Computed values

r2SCAN+rVV10//rev-vdW-DF2 predicts that H2O adsorbed on Rh(111) precovered with 1.9 (EtCp) per nm² (1.57 nm² cell) (remark: the same calculation in rev-vdW-DF2 missed its lab check on clean surfaces; the slab's lower magnetic state isn't used; the clean surface's cell may differ in width; it binds differently on the clean surface) has a change in adsorption energy relative to the clean surface (positive = weaker binding) of 0.14 eV.
RPBE//rev-vdW-DF2 predicts that MoOCl3 adsorbed on Mo(110) already carrying 7.1 CH3 adsorbates per square nanometre (1.12 nm² surface supercell) (remark: the same calculation in rev-vdW-DF2 missed its lab check on clean surfaces; the layer rearranges into a higher form than its reference, and a lower one may exist; an adsorbed state may be short-lived; it may split as it lands) has a change in adsorption energy relative to the clean surface (positive = weaker binding) of 3.16 eV.
r2SCAN+rVV10//rev-vdW-DF2 gives adsorbed CH3CHOH on Ru(0001) (cyclopentadienyl precoverage 1.9 nm⁻²) (1.59 nm² surface supercell) (remark: the same calculation in rev-vdW-DF2 missed its lab check on clean surfaces; the clean surface's cell may differ in width) a change in adsorption energy relative to the clean surface (positive = weaker binding) of 0.27 eV.
optB88-vdW//rev-vdW-DF2 gives CH2 on EtCp-precovered Ir(111) (1.9 EtCp/nm²) (1.61 nm² surface supercell) (remark: the same calculation in rev-vdW-DF2 missed its lab check on clean surfaces; an adsorbed state may be short-lived; the clean surface's cell may differ in width) a change in adsorption energy relative to the clean surface (positive = weaker binding) of 0.06 eV.